Simulation summary

Q: What does MACE-MPA-0 (machine-learned potential) give for CuGaBSe4 (I-4)?
A: The ΔE_f is -0.3 eV/atom.

Q: What does DFT (PBEsol) give for In₂Ga₅P₇ (R3m) (+3% axial strain in the [11̄00] direction)?
A: The volume per atom is 22 Å^3/atom.

Q: What does PET-OMat-S (machine-learned potential) give for ordered Sc₀.₇₅In₀.₂₅N (R3̄m) (uniaxial strain ∥ [11̄00]: +3.6%, transverse dimensions constant)?
A: The strain energy is 16.53 meV atom⁻¹ and the uniaxial stress (tension positive) is 12.12 GPa.

Task: estimate the AM05 result for HfTiVN₃ (P3m1).
Answer: ΔE_f -1.8 eV/atom

Task: estimate the DFT (PBE) result for Li₄AlGa₃O₈ (P3̄m1).
Answer: ΔE_f -2.0 eV/atom

Q: What does DFT (r2SCAN) give for Pb₃SnNb₂O₉ (P4/mmm) (remark: doubtful: it includes the strain energy of another functional's geometry)?
A: The ΔE_f is -2.0 eV/atom.

Q: What does DFT (PBE) give for ordered In₀.₂₅Al₀.₇₅P (R3m) (-0.75% isotropic strain within the (101̄0) plane)?
A: The volume per atom is 22 Å^3/atom.

Q: What does PW91 give for a sheet of ZrSeTe (ε_biax = +2% in plane) (remark: doubtful: the gap is so narrow that the bands may be crossed or inverted)?
A: The calculated bandgap is 0.1 eV.

Q: What does DFT (LDA) give for Pd (Fm-3m)?
A: The elastic stiffness coefficient c44 is 80.89 GPa, the ν (Hill average) is 0.384, the longitudinal acoustic velocity (polycrystalline average) is 4.930 km/s, the isotropic aggregate V_S is 2.143 km/s and the elastic-constant Debye temperature T_D is 297.9 K.
In the lab, Pd (Fm-3m) shows a C44 of 71.7 GPa (single crystal, 300 K, adiabatic), a Poisson's ratio of 0.39 (fcc), a longitudinal speed of sound of 4.54 km/s (fcc, 293 K), a transverse speed of sound of 1900 m/s (fcc) and a Debye temperature of 275 K (fcc, calorimetric, approximate).

Task: estimate the PET-OMat-S (machine-learned potential) result for ordered Hf₀.₂₅Ti₀.₇₅Si₂ (Amm2).
Answer: B_0 128 GPa

Task: estimate the DFT (PBEsol) result for SnTiN₂ (R3̄m) (at a pressure of 15 GPa).
Answer: unit-cell edge length a 3.008 angstrom, c-axis lattice parameter 17.05 angstrom, mass density 7.255 g/cm³ and ⟨d_NN⟩ 2.161 angstrom

Q: What does DFT (PBEsol) give for smithsonite (ZnCO₃) (R3̄c)?
A: The directionally averaged hole effective mass (harmonic mean) is 1.659 mₑ.